| Compound | Space group | System | Method | Remark | Result |
|---|---|---|---|---|---|
| Co1 La1 P1 | I41md | -0.8% equibiaxial strain in (001) | PBEsol+SOC | - | density of states within about 0.2 eV of the Fermi level 1.008 states/eV per atom |
| Hf2 N1 Ru1 | Immm | - | PBEsol+SOC | - | density of states within about 0.2 eV of the Fermi level 0.809 states/eV per atom |
| C1 Sb1 Ti2 | P63/mmc | - | r²SCAN | - | density of states within about 0.2 eV of the Fermi level 0.667 states/eV per atom |
| Cu1 Mg1 Nb1 Ni1 | F-43m | - | PBEsol | - | density of states within about 0.2 eV of the Fermi level 0.462 states/eV per atom; mean Fermi velocity 2.766 10⁵ m/s; shear modulus (Hill average) 59.64 GPa; Young's modulus (Hill average) 157.8 GPa; elastic constant C11 198.7 GPa; elastic constant C12 123.0 GPa |
| Ag1 Bi1 Ga2 Se2 | I-4m2 | - | HSE06 | - | density of states within about 0.2 eV of the Fermi level 0.044 states/eV per atom |
| Al3Ni2 | Immm | -2% biaxial strain in the (100) plane | r²SCAN+rVV10 | - | density of states within about 0.2 eV of the Fermi level 0.404 states/eV per atom; energy relative to the unstrained cell 8.677 meV/atom; mean in-plane stress, positive in tension -5.523 GPa |
| Ag3 Pt1 | Pm-3m | at 4 GPa | WC | doubtful | density of states within about 0.2 eV of the Fermi level 0.296 states/eV per atom |
| WMoPt2 | Pmmm | on the lattice of WMoRh2 | HSE06 | - | density of states within about 0.2 eV of the Fermi level 0.694 states/eV per atom |